Simulation summary

r2SCAN gives Ca<sub>3</sub>Ag<sub>3</sub>Zn<sub>2</sub> (Cmcm, #63) a net moment of 0.00 μB/atom.